First-principles data

compound	system	method	remark	result
elementary step HCOOH* → CHOH* + O* on F-covered Ir(111) with 11.6 preadsorbed F atoms per nm²	in-plane cell area 1.03 nm²	optB88-vdW//rev-vdW-DF2	not checked against measurements	ΔE_rxn (species adsorbed separately) 0.40 eV
clean Si(001) 2×1	reaction C (adatom) + Si (top layer) → C (top layer) + Si (adatom) (an adatom's exchange into the top layer), A = 2.36 nm² per surface cell	HSE06-D3(BJ)//r²SCAN+rVV10	not checked against measurements	ΔE_rxn -0.58 eV
a-Si3N4 surface bearing 4.3 NH2 groups and 4.3 NH groups per nm²	reaction N-H* + HfCp(NMe2)3 → N-Hf(C5H5)(NMe2)2* + HNMe2 (HfCp(NMe2)3 = (cyclopentadienyl)tris(dimethylamido)hafnium) at a full inhibitor layer of butyltrihydroxysilane (bound by Si(nBu)(OH)3 + NH2* → SiC4H11O3* + NH3; 3.4 per nm²), less one molecule per cell,, A = 1.16 nm² per cell	rev-vdW-DF2//r²SCAN+rVV10	not checked against measurements; its edge-sharing tetrahedra may be unusually reactive; one patch of a glass that a learned potential made; the reference layer relaxed to a lower form; the slab has a lower form	reaction energy from the separated reactants to the adsorbed products 1.35 eV; E(separated products) − E(separated reactants) 0.92 eV
BN_ads → B_ads + N_ads on the (0001) surface of ruthenium	-	rev-vdW-DF2	not checked against measurements	ΔE_rxn (species adsorbed separately) -0.36 eV
bond scission of adsorbed BHCl2 that gives BHCl* and Cl* on nickel (111)	-	RPBE//rev-vdW-DF2	not checked against measurements	ΔE_rxn (species adsorbed separately) -0.70 eV
reaction Al(CH3CH(CH2)CH3)2(dmap)* → Al(CH3CH(CH2)CH3)(dmap)* + CH3CH(CH2)CH3* on Al-terminated θ-CuAl2(001)	dmap: 1-dimethylamino-2-propoxide	r²SCAN+rVV10//rev-vdW-DF2	this method puts whole depositions too far uphill	ΔE_rxn (species adsorbed separately) -0.38 eV
dissociation of adsorbed SiI2 into adsorbed SiI and I on the Ni/Si-terminated NiSi(111) surface	-	rev-vdW-DF2	not checked against measurements; the surface itself rearranges; a bond is so stretched that an adsorbate may be little more than its pieces	ΔE_rxn (species adsorbed separately) -0.83 eV
clean (110) facet of W	reaction Si2Cl6 → Si(SiCl3)Cl2* + Cl* at a full inhibitor layer of (dimethylamino)trimethylsilane (bound by SiMe3(NMe2) → SiC5H14N* + ½ H2; 2.0 per nm²), A = 1.48 nm² per cell	optB88-vdW//r²SCAN+rVV10	not checked against measurements; other bonds change too; the inhibitors move aside, over an unknown barrier	reaction energy from the separated reactants to the adsorbed products -3.31 eV
bare Cu(111)	reaction Co(CO)3(NO) → Co(CO)3* + NO*, 0.88 nm² cell	rev-vdW-DF2//r²SCAN+rVV10	not checked against measurements; a structure isn't fully relaxed	reaction energy from the separated reactants to the adsorbed products -0.78 eV
AlN(0001) with 75% of the surface Al atoms bearing NH2 and 25% bearing NH3	reaction N-H* + MoOCl4 → N-MoOCl3* + HCl, A = 1.00 nm² per cell	HSE06-D3(BJ)//r²SCAN+rVV10	not checked against measurements; other bonds change too; the polar slab has an unscreened field	E(separated products) − E(separated reactants) -1.06 eV
amorphous Zr2Al2O7	reaction Zr-O + HF → Zr-F + H-O of one molecule with one Zr-O bond, at one 2.38 Å bond picked as typical, with the attacked Zr bonded to 7 O, and the leaving O to 1 Al and 3 Zr at angles of 87°, 90° and 129° to the bond	r²SCAN+rVV10	this method missed its lab check on reaction energies; a learned potential made the glass; other bonds change too; the search is unsure in glasses with a metal; the molecule splits at another bond first	ΔE_rxn (vs. free molecule + empty glass, negative = favourable) -0.07 eV
the reaction SiH2I* → SiHI* + H* on Si-terminated TiSi(210) (axes b < c < a)	-	RPBE//rev-vdW-DF2	not checked against measurements	ΔE_rxn (species adsorbed separately) 0.17 eV
CHCHC(a) → CHC(a) + CH(a), Al3Sc(111), Al/Sc termination	-	r²SCAN+rVV10//rev-vdW-DF2	not checked against measurements	ΔE_rxn (species adsorbed separately) 0.40 eV
the reaction SiF3CH3* → SiF2CH3* + F* on Si-terminated NbSi2(10-12)	-	RPBE//rev-vdW-DF2	not checked against measurements	ΔE_rxn (species adsorbed separately) 0.27 eV
clean (110) facet of Mo	reaction MeSO3H → O3SMe* + H* (by O-H scission; MeSO3H = methanesulfonic acid), A = 1.12 nm² per cell	r²SCAN+rVV10	not checked against measurements	ΔE_rxn (separated reactants → adsorbed products, surface annealed) -3.54 eV
dissociation of adsorbed CH3N into CH2N* and H* on Al-terminated Al3Ti(110)	-	optB88-vdW//rev-vdW-DF2	not checked against measurements	ΔE_rxn (species adsorbed separately) 0.59 eV
reaction Ni(Me-amd)* → Ni* + Me-amd* on Al/Ni-terminated NiAl(110)	Me-amd: N,N'-dimethylacetamidinate	RPBE//rev-vdW-DF2	this method puts whole depositions too far uphill	ΔE_rxn (species adsorbed separately) 0.38 eV
OH-terminated amorphous SiO2 (4.1 OH nm⁻²)	reaction O-H* + HfCp(NMe2)3 → O-Hf(C5H5)(NMe2)2* + HNMe2 (HfCp(NMe2)3 = (cyclopentadienyl)tris(dimethylamido)hafnium) at a full inhibitor layer of trimethoxy(propyl)silane (bound by Si(nPr)(OMe)3 + H* → SiC5H13O2* + CH4O; 2.8 per nm²), A = 1.45 nm² per cell	r²SCAN+rVV10	not checked against measurements; a spectator ligand has slipped on or left its metal; one patch of a glass that a learned potential made; the slab has a lower form	reaction energy from the separated reactants to the adsorbed products 2.18 eV
the reaction SiClN(C(CH3)(NCH3))(CH3)* → Me-amd* + SiCl* on Ru/Si-terminated CsCl-type RuSi(110)	Me-amd: N,N'-dimethylacetamidinate	optB88-vdW//rev-vdW-DF2	not checked against measurements	ΔE_rxn (species adsorbed separately) 0.46 eV
AlH2(N(CH3)3)(ads) → AlH(N(CH3)3)(ads) + H(ads) on RhAl(110) (Al/Rh-terminated)	-	optB88-vdW//rev-vdW-DF2	this method puts whole depositions too far uphill	ΔE_rxn (species adsorbed separately) 0.01 eV
hydrogenated amorphous silicon carbonitride (SiCN:H) with 39% H (modelled as Si36N22C28H54)	reaction Si-H + NH3 → Si-NH2 + H2 of one molecule with one Si-H bond, at one 1.49 Å bond picked for a low transition state, with the attacked Si bonded to 1 H, 1 N and 2 C, and the leaving H to 1 Si	r²SCAN+rVV10	this method missed its lab check on reaction energies; the glass is a bond-switching model	reaction energy (relative to the gas-phase molecule and pristine glass, by-product in the gas phase, negative if exothermic) -0.63 eV
dissociation of adsorbed SiBr2I2 into SiBrI2* and Br* on Si-terminated Mo3Si(110)	-	RPBE//rev-vdW-DF2	not checked against measurements	ΔE_rxn (species adsorbed separately) -0.55 eV
reaction Ti(N(CH3)2)3(NH3)(Cp)* → Ti(N(CH3)2)3(NH2)(Cp)* + H* on N/Ti-terminated TiN(100)	-	optB88-vdW//rev-vdW-DF2	this method puts whole depositions too far uphill	ΔE_rxn (species adsorbed separately) 0.31 eV
dissociation of adsorbed N(CH3)3 into CH3N(CH2)CH3* and H* on Al-terminated RuAl(100)	-	rev-vdW-DF2	not checked against measurements	ΔE_rxn (species adsorbed separately) -0.06 eV
surface reaction NO_ad → N_ad + O_ad on the Al termination of γ-TiAl(110)	-	rev-vdW-DF2	not checked against measurements	ΔE_rxn (species adsorbed separately) -3.67 eV
the reaction SiCl3CH3* → CH3* + SiCl3* on Si-terminated C49-TiSi2(021) (axes a < c < b)	-	r²SCAN+rVV10//rev-vdW-DF2	not checked against measurements	ΔE_rxn (species adsorbed separately) -0.84 eV
bare (10-10) surface of wurtzite ZnO	reaction MoO2Cl* → MoO2* + Cl* (further dissociation; following MoO2Cl2 → MoO2Cl* + Cl*; the grafted Mo is bonded to two O of the surface), A = 1.34 nm² per surface cell	ωB97M-V//r²SCAN+rVV10	not checked against measurements	ΔE_rxn 0.33 eV; reaction energy to the product, at the best site found -0.59 eV
SiBrCl2* → SiBrCl* + Cl* on the Si-terminated (10-11) surface of hexagonal MoSi2	-	r²SCAN+rVV10//rev-vdW-DF2	not checked against measurements	ΔE_rxn (species adsorbed separately) -1.00 eV
Si(001)-2×1:H (otherwise fully H-covered) at −1.5% in-plane strain	reaction Cl* + H* → HCl(g) (recombinative desorption; both atoms leave one Si atom) with both atoms from the first of two neighbouring top atoms that aren't dimerised (SiH-Cl and SiH-H), A = 2.29 nm² per surface cell	ωB97M-V//r²SCAN+rVV10 with a CCSD(T) cluster correction	not checked against measurements	net reaction energy to the desorbed, separated products 2.51 eV; reaction energy to the adsorbed products, before desorption 2.31 eV; product desorption energy 0.20 eV
adsorbate-free AlAs(110)	reaction Bi (adatom) + As (top layer) → Bi (top layer) + As (adatom) (an adatom's exchange into the top layer), A = 1.36 nm² per surface cell	RPBE//r²SCAN+rVV10	not checked against measurements	ΔE_rxn 0.88 eV
amorphous HfO2 with 6.7 OH per nm²	reaction [CHO2]* + HfCl4 → Cl* + [CHO2]HfCl3* at a full inhibitor layer of HCOOH (bound by HCOOH + OH* → CHO2* + H2O; 6.7 per nm²), less one molecule per cell,, 1.19 nm² cell	HSE06-D3(BJ)//r²SCAN+rVV10	not checked against measurements; in the adsorbed product the ligand only bridges to the surface; one patch of a glass that a learned potential made; other bonds change too	reaction energy from the separated reactants to the adsorbed products -1.35 eV
amorphous Al2O3 with 7.2 OH per nm²	reaction O-H* + HfCp(OMe)3 → O-Hf(OMe)3* + CpH (HfCp(OMe)3 = (cyclopentadienyl)trimethoxohafnium), 1.11 nm² cell	rev-vdW-DF2//r²SCAN+rVV10	not checked against measurements; one patch of a glass that a learned potential made; other bonds change too; the slab has a lower form	reaction energy from the separated reactants to the adsorbed products -2.46 eV; E(separated products) − E(separated reactants) -1.84 eV; by-product desorption energy 0.62 eV